First-principles data

Compound; Symmetry; Theory; Calculated min. direct gap [eV]
antifluorite K2O; Fm-3m; HSE06; 3.66